Simulation summary

r2SCAN+SOC gives silver at the gold position (Ag_{Au}) in Ga₂ZnAu₂ [No. 194] (1 in 12) a density of states within about 0.4 eV of the Fermi level of 0.339 states/eV per atom.
r2SCAN+SOC predicts that hafnium at the zirconium position (Hf_{Zr}) (12-fold site) in Rh₄TiZr₃ [No. 123] (1 in 12) (remark: doubtful: it includes the strain energy of another functional's geometry) has a substitution energy of -0.17 eV.